Calculated properties

crystal, symmetry, method, B_0 [GPa]
orthorhombic Sn3Ge3Si2, "Pmm2, orthorhombic", DFT-PBEsol, 58
TiZr5C3, R3, DFT-PBEsol, 120
rhombohedral Pb3GeSe4, "R-3m, rhombohedral", GFN1-xTB (tight binding), 98
monoclinic RbKN2F, "C2/m, monoclinic", PET-MAD-S 1.6 (machine-learned potential), 24